DFT results

Q: What does r²SCAN give for Eu1 H2 I2 O2 Sr1 [Cm, #8]?
A: The electron mass (at 15° from [10−1]) is 0.35 m_e and the electron mass (across that direction) is 0.32 m_e.

Q: What does r²SCAN+rVV10 give for C₂₄H₃₂N₄O₆ [P-1, #2]?
A: The electron mass (at 18° from [110]) is 2.4 m_e and the electron mass (at 18° from [1−10]) is 2.8 m_e.

Q: What does r²SCAN+rVV10 give for Ba1 Br6 K1 Y1 [P-31c, #163]?
A: The electron mass (in the ab plane) is 2.5 m_e and the electron mass (along c) is 13 m_e.

Task: estimate the r²SCAN+rVV10 result for selenium [C222₁, #20].
Answer: electron mass (along c) 0.78 m_e, electron mass (along a) 0.80 m_e and electron mass (along b) 1.2 m_e

Task: estimate the r²SCAN+rVV10 result for K3La2InS6 [C2/m].
Answer: electron mass (along a) 0.55 m_e, electron mass (along b) 0.57 m_e and electron mass (normal to the ab plane) 15 m_e

Q: What does r²SCAN+rVV10 give for Cs4OBr2 [I4/mmm]?
A: The electron mass (in the ab plane) is 0.40 m_e and the electron mass (along c) is 0.49 m_e.

Q: What does r²SCAN+rVV10 give for Mg1 S6 Sn2 Tl2 [C2/m, #12]?
A: The electron mass (at 16° from c) is 0.35 m_e, the electron mass (at 16° from the normal to the bc plane) is 0.40 m_e and the electron mass (along b) is 1.0 m_e.

Q: What does r²SCAN+rVV10 give for C16H11AgF2N3O2P [P-1]?
A: The electron mass (at 2° from [10−1]) is 0.85 m_e and the electron mass (at 22° from a) is 18 m_e.